Simulation summary

| compound | symmetry | system | method | result |
|---|---|---|---|---|
| Pd5BH4 | C2/m | - | GGA-PBEsol | ω_log 18.3 meV; intrinsic London penetration depth 41 nm; clean-limit coherence length 1390 nm; electron–phonon coupling constant times mean square phonon energy 1464 meV² |
| monoclinic Hf5VC6 | C2/m | - | r2SCAN meta-GGA | ω_log 20.5 meV; r2SCAN London penetration depth λL in the clean limit 65 nm; ξ_clean (r²SCAN) 86 nm; relative width of the superconducting gap distribution on the Fermi surface (r2SCAN functional) 32 %; twice the first moment of the Eliashberg function α²F(ω) in r2SCAN 816 meV² |
| trigonal Pd6BH3 | P31m | - | r2SCAN meta-GGA | ω_log 20.5 meV; twice the first moment of the Eliashberg function α²F(ω) in r2SCAN 1105 meV² |
| cubic LiBe3Al4B4 | P-43m | spin-orbit: if heavy | r2SCAN meta-GGA | ω_log 48.3 meV; λ⟨ω²⟩ (r2SCAN, with any SOC correction) 710 meV² |
| ScBe2B | Cmcm | spin-orbit: if heavy | r2SCAN meta-GGA | ω_log 41.5 meV; clean-limit London penetration depth (r2SCAN, with any spin-orbit correction) 41 nm; ξ_clean (r²SCAN, incl. spin-orbit coupling correction, if any) 313 nm; spread of the SC gap Δ(k) over the FS (r2SCAN, incl. any SOC correction) 91 %; λ⟨ω²⟩ (r2SCAN, with any SOC correction) 1163 meV² |
| Ti2Nb2V3Zn5 | P-6m2 | - | GGA-PBEsol | ω_log 18.2 meV; intrinsic London penetration depth 99 nm; clean-limit coherence length 218 nm; electron–phonon coupling constant times mean square phonon energy 203 meV² |
| cubic CuBe2 | Fd-3m | spin-orbit: if heavy | r2SCAN meta-GGA | ω_log 38.8 meV; λ⟨ω²⟩ (r2SCAN, with any SOC correction) 446 meV² |
| Nb5Si3 | I4/mcm | spin-orbit: if heavy | r2SCAN meta-GGA | ω_log 24.0 meV; λ⟨ω²⟩ (r2SCAN, with any SOC correction) 229 meV² |
| trigonal Ti2NbC3 | P-3m1 | spin-orbit: if heavy | r2SCAN meta-GGA | ω_log 39.1 meV; clean-limit London penetration depth (r2SCAN, with any spin-orbit correction) 48 nm; ξ_clean (r²SCAN, incl. spin-orbit coupling correction, if any) 179 nm; spread of the SC gap Δ(k) over the FS (r2SCAN, incl. any SOC correction) 34 %; λ⟨ω²⟩ (r2SCAN, with any SOC correction) 1298 meV² |
| ScZrTc4 | P-3m1 | spin-orbit: if heavy | r2SCAN meta-GGA | ω_log 13.9 meV; clean-limit London penetration depth (r2SCAN, with any spin-orbit correction) 76 nm; ξ_clean (r²SCAN, incl. spin-orbit coupling correction, if any) 13 nm; spread of the SC gap Δ(k) over the FS (r2SCAN, incl. any SOC correction) 29 %; λ⟨ω²⟩ (r2SCAN, with any SOC correction) 344 meV² |
| cubic Sc3ZrC3O | Pm-3m | - | GGA-PBEsol | ω_log 47.2 meV; intrinsic London penetration depth 54 nm; clean-limit coherence length 306 nm; Fermi-surface variation of the superconducting energy gap Δ 52 %; electron–phonon coupling constant times mean square phonon energy 1173 meV² |
| monoclinic CuRuSe4 | P21/c | spin-orbit: if heavy | r2SCAN meta-GGA | ω_log 17.0 meV; λ⟨ω²⟩ (r2SCAN, with any SOC correction) 109 meV² |